{"formula": "UCuGe", "sg": "No. 187", "case": "(11-20) surface, thickness t = 8.2 Å", "xc": "PBEsol", "E_vac − EF [eV]": 3.88}
{"formula": "B8 aluminum phosphide", "case": "(11-20) surface, thickness t = 8.9 Å", "xc": "HSE06", "remark": "doubtful: it includes the strain energy of another functional's geometry", "surface energy per unit area [J m-2]": 1.05}
{"formula": "VCuAl", "sg": "No. 107", "xc": "OFR2", "DOS within ~0.4 eV of EF [states/eV per atom]": 0.544}
{"formula": "Sn2SSe3", "sg": "No. 156", "case": "In_Sn defect (site 1 of 4), 1/12 substitution", "xc": "r²SCAN+D3(BJ)", "energy of substitution [eV]": 0.45}
{"formula": "CdSn4Se5", "case": "thin film exposing the (001) face, film thickness ~15 Å, {100}-oriented with respect to the parent cubic axes, Te in place of the outermost Se", "xc": "HSE06", "remark": "doubtful", "E_vac − EF [eV]": 4.12}
{"formula": "scandium(III) sulfide", "sg": "No. 70", "case": "Cu_Sc defect (site 2 of 2), 1/16 substitution", "xc": "r2SCAN", "remark": "doubtful: the moment doesn't fit the electron count, so bands are partly filled on this k-mesh", "total magnetic moment per cell [μ_B]": 1.5, "largest local spin magnetic moment μ_spin [μ_B]": 0.499}
{"formula": "BaLa2Zn3", "sg": "No. 123", "case": "(101) surface, thickness t = 14.3 Å", "xc": "HSE06", "E_vac − EF [eV]": 2.69}
{"formula": "ScAl2", "sg": "No. 65", "case": "neutral H_i defect, supercell size: 72 atoms, chemical potential limit: Al-rich", "xc": "PET-OMat-S (machine-learned potential)", "energy of formation [eV]": 0.23}
{"formula": "Cs2TiBr5I", "sg": "No. 107", "case": "(100) surface, thickness t = 7.7 Å", "xc": "LDA", "IP [eV]": 6.34}
{"formula": "HfPt2NiSi4", "sg": "No. 6", "case": "Al_Si defect (next to 2 Ni), 1/16 substitution", "xc": "r²SCAN+SOC", "DOS within ~0.4 eV of EF [states/eV per atom]": 0.345}
{"formula": "Zn2AlTe4", "sg": "No. 111", "case": "Ni_Zn defect, 1/8 substitution", "xc": "PBEsol", "energy of substitution [eV]": 0.76}
{"formula": "PtIn2", "sg": "Fm-3m", "case": "Si substituting for Pt, 25% Si", "xc": "rVV10", "DOS within ~0.4 eV of EF [states/eV per atom]": 0.327}